First-principles data

When the gas-phase reaction ZnCl2(NCMe) → ZnCl2 + MeCN (NCMe: acetonitrile) is calculated with ωB97M-V//PBE0-D3(BJ) (remark: not checked against measurements), the Gibbs energy of reaction at 298 K and 1 bar is 26 kJ/mol, the Gibbs energy of reaction at 500 K and 1 bar is 2 kJ/mol and the Gibbs energy of reaction at 700 K and 1 bar is -21 kJ/mol.